hybrid DFT (HSE06) predicts that orthorhombic Cu8SiS6 has an E_form of -0.4 eV per atom.